Calculated properties

Al4P3As in I-42m; GGA-PBEsol; m_h* (harmonic average over directions): 0.316 m₀; modulus of rigidity (Hill average): 44.12 GPa; E_VRH: 112.5 GPa; C11: 122.8 GPa; C12: 63.29 GPa
Al1 B1 N2 in P3m1; GW (G0W0 from PBE); calculated minimum direct energy gap: 6.495 eV